Formula  Case  Functional  Remark  Fermi contact term of the ¹¹⁹Sn hyperfine interaction [MHz]  A_dip(¹¹⁹Sn) (A∥ = A_iso + 2A_dip) [MHz]
rutile tin(IV) oxide  O vacancy defect (VO), charge +1, spin 1/2, about C2v symmetry, nucleus: Sn with 5 O at 2.01 to 2.06 Å, with the most spin, mean of 2 alike  r²SCAN on HSE06 geometries  the isotropic part lacks core polarization  -2701  -66.1